Simulation summary

formula  space group  theory  remark  mean electron mass [electron masses]
YSb2O4Cl  P4/mmm  r²SCAN+SOC  -  0.27
Ag2MnF6  C2/m  hybrid DFT (HSE06)  doubtful  1.48
ScSb2O4Cl  P4/mmm  DFT (r2SCAN)  -  0.28
Cd2PtO4  Cmmm  BEEF-vdW  -  0.26